crystal  symmetry  case  theory  result
B2 CoHf  -  double counting: fixed, kelvin: 600  r²SCAN+DMFT at 600 K with a fixed double counting, paramagnetic  paramagnet's gap by DMFT 0.0 eV
Mn2LaSi2  No. 139  double counting: fixed, kelvin: 600  r²SCAN+DMFT at 600 K with a fixed double counting, paramagnetic  paramagnet's gap by DMFT 0.0 eV; paramagnet's largest lasting local moment along one axis by DMFT 2.66 μB; largest instantaneous local moment along one axis by DMFT 3.08 μB